Computed values

According to B2GP-PLYP-D3(BJ)//ωB97X-D3(BJ), the dissociative attachment process e + SnF₃I → F⁻ + SnF₂I in the gas phase (remark: not checked against measurements) has an Eth (thermochemical, 0 K) of 1.12 eV. According to PBE0-D3(BJ)//ωB97X-D3(BJ), the EI fragmentation pathway GaS + e⁻ → Ga⁺ + S + 2e⁻ (gas phase) (remark: not checked against measurements) has an Eth (thermochemical, 0 K) of 9.65 eV. At the r2SCAN-D4//ωB97X-D3(BJ) level, the gas-phase electron-impact dissociative ionization e + GaHCl → GaCl⁺ + H + 2e (remark: not checked against measurements) shows an Eth (thermochemical, 0 K) of 10.95 eV. According to CCSD(T)//ωB97X-D3(BJ), the gas-phase electron-impact dissociative ionization e + LaH₂(OH) → LaH(OH)⁺ + H + 2e (remark: not checked against measurements) has an Eth (thermochemical, 0 K) of 8.09 eV. At the PBE0-D3(BJ)//ωB97X-D3(BJ) level, the gas-phase dissociative ionization e⁻ + BiI2 → BiI⁺ + I + 2 e⁻ (remark: not checked against measurements) shows an Eth (thermochemical, 0 K) of 9.61 eV. According to r2SCAN-D4//ωB97X-D3(BJ), the gas-phase dissociative ionization e⁻ + Al(NEt2)3 → Al(NEt2)2 + NEt2⁺ (rearranged) + 2 e⁻ (remark: not checked against measurements) has an Eth (thermochemical, 0 K) of 8.87 eV. According to ωB97M-V//ωB97X-D3(BJ), the gas-phase ion-pair formation e⁻ + AlHMe2 → AlHMe⁺ + CH3⁻ + e⁻ (remark: not checked against measurements) has an Eth (thermochemical, 0 K) of 10.02 eV. At the ωB97M-V//ωB97X-D3(BJ) level, CH₃⁺ formation from an isolated C₂H₆ molecule (e⁻ + C₂H₆ → CH₃ + CH₃⁺ + 2e⁻) (parent molecule: ethane) shows an Eth (thermochemical, 0 K) of 13.57 eV. According to r2SCAN-D4//ωB97X-D3(BJ), the reaction TeI₃(g) + e⁻ → TeI₂⁺(g) + I⁻(g) + e⁻ (remark: not checked against measurements) has an Eth (thermochemical, 0 K) of 5.89 eV. At the ωB97M-V//ωB97X-D3(BJ) level, the gas-phase dissociative ionization e⁻ + W(iPr)Cl5 → WCl5 + iPr⁺ + 2 e⁻ (remark: not checked against measurements) shows an Eth (thermochemical, 0 K) of 7.93 eV. At the PBE0-D3(BJ)//ωB97X-D3(BJ) level, the gas-phase dissociative ionization e⁻ + Me2O → CH2OMe⁺ + H + 2 e⁻ (parent molecule: dimethyl ether) shows an Eth (thermochemical, 0 K) of 11.01 eV. According to r2SCAN-D4//ωB97X-D3(BJ), the gas-phase dissociative ionization e⁻ + AlMe(SiH3) → Al(SiH3)⁺ + CH3 + 2 e⁻ (remark: not checked against measurements) has an Eth (thermochemical, 0 K) of 9.45 eV.